crystal & symmetry & case & theory & result \\
\hline
PtZnAg7 & Imm2 & - & DFT (PBEsol) & electronic density of states near the Fermi level (within about 0.4 eV) 0.249 states/eV per atom; PtZn$_{8}$–PtAg$_{8}$ mixing energy (I4/mmm endmembers as reference) -19.67 meV atom⁻¹ \\
Ta$_{4}$WC$_{2}$N$_{3}$ & P3m1, No. 156 & vanadium substitutional on Ta (site 2 of 4), 1 in 16 & r2SCAN meta-GGA & electronic density of states near the Fermi level (within about 0.4 eV) 0.289 states/eV per atom \\